{"formula": "amorphous Si3N4 with 4.3 NH2 and 4.3 NH per nm² versus amorphous SiO2 with 4.1 OH per nm²", "case": "initial uptake of tricarbonyl(trimethylenemethane)ruthenium after the inhibitor butanal (100 Pa; a layer with a one-molecule gap in each cell wherever it stays), precursor at 10 Pa", "xc": "transition-state theory on ωB97M-V//r2SCAN+rVV10 (no better than guessing on published processes)", "remark": "r2SCAN+rVV10 missed its lab check on sticking probabilities; first steps on ideal surfaces, not a film's selectivity; one patch of a glass that a learned potential made; the limits are for a further step that takes 1 s or no time; the reference surface relaxed to a lower form; the slab has a lower form; this approach missed its lab check on selectivity", "lower-bound log₁₀ uptake-rate ratio, Si3N4/SiO2, at 150 °C": -6.0, "lower-bound log₁₀ uptake-rate ratio, Si3N4/SiO2, at 250 °C": -5.3, "lower-bound log₁₀ uptake-rate ratio, Si3N4/SiO2, at 350 °C": -5.0, "upper limit of the common logarithm of the ratio of the uptake rate on Si3N4 to that on SiO2 at 150 °C": -4.7, "upper limit of the common logarithm of the ratio of the uptake rate on Si3N4 to that on SiO2 at 250 °C": -2.6, "upper limit of the common logarithm of the ratio of the uptake rate on Si3N4 to that on SiO2 at 350 °C": 0.0}